compound, space group, case, observed, theory, remark, result
trigonal Li5VO2F4, "P-3m1, No. 164", -, -, DFT-HSE06, -, theoretical minimum vertical gap between the valence and conduction bands 3.02 eV; density 3.18 g/cc
tetragonal PtTl2, "I4/mcm, No. 140", -, -, DFT-r2SCAN, -, room-temperature resistivity 36.3 μΩ-cm
tetragonal ZnAl2S4, "I-4, No. 82", -, -, DFT-r2SCAN, -, net magnetic moment μ 0.00 Bohr magnetons per atom
PdZr3S6, P31m, -, -, DFT-r2SCAN, -, density 4.36 g/cc; energy relative to competing phases -1 meV/atom; cohesive energy per atom 5.51 eV atom⁻¹
hexagonal BaPtC3, "P6/mmm, No. 191", -, -, DFT-r2SCAN, -, "phonon-limited resistivity at 300 K along the most conductive direction (r2SCAN) 4.45 μΩ-cm; ratio of the largest to the smallest principal resistivity calculated with r2SCAN 21.94; r2SCAN electron-phonon resistivity at 77 K in the Ziman approximation 1.04 μΩ-cm; temperature coefficient of resistivity (TCR) due to electron-phonon scattering at 300 K, calculated with r2SCAN 0.511 % per K; Drude relaxation time at 300 K (r2SCAN) 44.0 fs; ħω_p (r²SCAN) 4.13 eV"
triclinic TlAl2AsSe6, "P1, No. 1", -, -, "r²SCAN, of the electrons alone", -, refractive index anisotropy (Δn) 0.157; refraction index 2.687
tetragonal ordered MgCuGe0.5Si0.5, "P4mm, No. 99", -, -, DFT-r2SCAN, -, "phonon contribution to the resistivity at T = 300 K along the best-conducting axis 6.92 μΩ-cm; resistivity anisotropy ρ_max/ρ_min 1.84; r2SCAN electron-phonon resistivity at 77 K in the Ziman approximation 1.10 μΩ-cm; temperature coefficient of resistivity (TCR) due to electron-phonon scattering at 300 K, calculated with r2SCAN 0.376 % per K; Drude relaxation time at 300 K (r2SCAN) 16.1 fs; ħω_p (r²SCAN) 6.10 eV"
monoclinic RbFeSe2, "C2/c, No. 15", -, -, r²SCANh, -, r2SCANh band gap 1.97 eV; difference between the direct and fundamental band gaps (r2SCANh) 0.19 eV
hexagonal Sc2InZrN2, "P6_3/mmc, No. 194", -, -, DFT-r2SCAN, -, charge-current spin polarization P_j (majority spin positive) 0.0 %; largest principal value of the plasma frequency tensor 4.40 eV; product of bulk resistivity and electron mean free path 22.2 10⁻¹⁶ Ω m²; ρ_0λ along the optimal transport axis 16.4 10⁻¹⁶ Ω m²; root-mean-square band velocity at E_F 5.99 10⁵ m/s
orthorhombic MgCuP, "Pnma, No. 62", -, -, r²SCAN+rVV10, -, static relative permittivity 21.3
SbAs3Te6, P3m1, -, -, DFT-r2SCAN, -, electron effective mass m* 0.12 m_e
CsCl-type TlBr, "Pm-3m, No. 221", -, "refractive index 2.418 (cubic, at 589 nm)", "r²SCAN, of the electrons alone", -, refractive index anisotropy (Δn) 0.000; refraction index 2.381
cubic LiVRhGa, "F-43m, No. 216", "gap: G0W0, wavelength: 589, thickness: 500", -, "r²SCAN+rVV10 with independent particles and G0W0's gap, where absorption reaches 1 per μm", "by direct transitions alone, 0.43 eV above the indirect gap", photon energy at which the absorption coefficient reaches 1 μm⁻¹ 0.87 eV
tetragonal ThNI, "P4/nmm, No. 129", -, -, HSE06+D3, -, theoretical minimum vertical gap between the valence and conduction bands 3.54 eV; density 8.44 g/cc; energy relative to competing phases -361 meV/atom
tetragonal LiYF4, "I4_1/a, No. 88", -, -, DFT-r2SCAN, -, "ratio of coherence conductivity κ_c to total lattice thermal conductivity κ_L at 300 K (BTE with the r2SCAN functional) 9 %; r2SCAN Boltzmann-transport lattice thermal conductivity anisotropy (highest/lowest direction) at 300 K 1.32; minimum over directions of the lattice thermal conductivity κ_l at 300 K from r2SCAN Boltzmann transport 5.15 W/m-K; mean relative phonon linewidth at 300 K (BTE, r2SCAN) 2.1 %; maximum directional lattice thermal conductivity at 300 K from the Boltzmann transport equation with r2SCAN 6.77 W/m-K; isotope-pure κ_ph at T = 300 K, averaged over directions (BTE, r2SCAN) 5.70 W/m-K"
hexagonal BaCuAs, "P6_3/mmc, No. 194", -, -, PBEsol with the coupling to phonons, -, linear specific heat coefficient 0.91 mJ/(mol K²)
LiAgI2, I-42d, -, -, r²SCAN+rVV10, -, E_f -0.80 eV atom⁻¹
cubic NaTl2BiF6, "Fm-3m, No. 225", -, -, DFT-r2SCAN, without LO-TO splitting, ω_max(Γ) 480 cm^-1
rhombohedral Ge11Si3, "R3, No. 146", -, -, r²SCAN+rVV10, -, E_f 0.01 eV atom⁻¹
trigonal SrAcPt2Sb2, "P-3m1, No. 164", -, -, "phonons alone in PBEsol, at 300 K, with spin-orbit coupling", -, "ρ_ph(300 K) with SOC 36.20 μΩ-cm; electron λ_mfp (300 K, with SOC) 8.1 nm"
SrAlSi, P-6m2, -, -, DFT-r2SCAN, -, volume 24.9 Å3/atom
trigonal Tl2PtAs2S6, "P-3, No. 147", -, -, rev-vdW-DF2, -, density 5.99 g/cc; energy relative to competing phases 18 meV/atom
orthorhombic SnICl, "Pmn2_1, No. 31", -, -, G0W0 with spin-orbit coupling, -, theoretical bandgap energy 3.32 eV
monoclinic YHfTaO6, "Pc, No. 7", -, -, "a calculation of effective masses (r²SCAN on HSE06's structure, without spin-orbit coupling)", -, splitting between the top two valence bands at the VBM 0.38 eV; minimum energy separation to the next conduction band for states near the CBM 0.15 eV; closest approach in energy of the top valence band to the next lower band around the VBM 0.24 eV; absolute CBM offset between spin channels 0.00 eV; energy separation between the VBM and the opposite-spin valence band edge 0.00 eV